Calculated properties

Q: What does BEEF-vdW give for a neutral Fe-on-Ga antisite in tetragonal FeCo$_{2}$Ga$_{4}$ in I4/mmm (cell size N$_{atoms}$ = 28) (remark: doubtful)?
A: The density of states N(E) averaged over approximately E$_{F}$ ± 0.4 eV is 0.561 states/eV per atom, the spin polarization around the Fermi energy is -5.55 %, the net spin magnetization integrated over the cell is 5.494 μB and the largest local magnetic moment (spin contribution) is 2.848 μB.

Q: What does PBEsol give for a Co dopant on a Cr site (4-fold site) in tetragonal CuCr$_{5}$Se$_{8}$ in I$\bar{4}$m2 (1 in every 10 substituted)?
A: The energy of substitution is 0.55 eV.

Task: estimate the vdW-DF-cx result for a neutral vacant Hf site (site 2 of 3) in trigonal Hf$_{3}$ZrSe$_{7}$Te in P3m1 (cell size N$_{atoms}$ = 36).
Answer: density of states N(E) averaged over approximately E$_{F}$ ± 0.4 eV 0.339 states/eV per atom

Task: estimate the PBEsol+U result for a neutral vanadium-on-Ca antisite in orthorhombic Ca$_{2}$VO$_{3}$ in Immm (cell size N$_{atoms}$ = 36).
Answer: net spin magnetization integrated over the cell 2.999 μB and largest local magnetic moment (spin contribution) 2.618 μB

Q: What does r²SCAN+D3(BJ) give for the (110) surface plane of tetragonal TiV$_{4}$Pt$_{5}$ in P4/mmm (3.8 Å thick film) (remark: doubtful: it includes the strain energy of another functional's geometry)?
A: The specific surface energy is 2.97 J/m².

Q: What does HSE06 give for the (001) surface plane of monoclinic ScIrO$_{4}$ in P2$_{1}$/c (10.5 Å thick film) (remark: doubtful)?
A: The calculated VBM–CBM gap is 0.23 eV.

Task: estimate the WC result for V5GaAl2 in I4/mmm.
Answer: density of states N(E) averaged over approximately E$_{F}$ ± 0.2 eV 0.869 states/eV per atom

Q: What does PBEsol give for a neutral Ca-on-Ru antisite in rhombohedral Ca$_{2}$RuZn$_{3}$ in R$\bar{3}$m (24-atom cell, chemical potentials of the pure elements)?
A: The E$_{form}$ is 1.75 eV.

Q: What does r²SCAN+SOC give for the (100) surface plane of orthorhombic Y$_{3}$GaSi$_{3}$ in Imm2 (9.7 Å thick film) (remark: doubtful: it includes the strain energy of another functional's geometry)?
A: The specific surface energy is 1.24 J/m².

Q: What does HISS give for a neutral Mg vacancy (site 2 of 2) in Mg2AlBiO6 in R3 (40-atom cell)?
A: The calculated max. energy gap near E$_{F}$ is 1.656 eV, the calculated gap between the highest occupied and lowest unoccupied levels is 0.279 eV, the net spin magnetization integrated over the cell is 2 μB and the largest local magnetic moment (spin contribution) is 0.525 μB.

Task: estimate the HSE06 result for monoclinic Sn$_{4}$Si$_{9}$C in Cm.
Answer: volume per atom 21.6 Å^3/atom

Q: What does HSE06 give for monoclinic TiC$_{2}$O$_{6}$ in P2$_{1}$/c (remark: doubtful: two programs disagree under PBEsol)?
A: The c-axis length is 6.908 Å.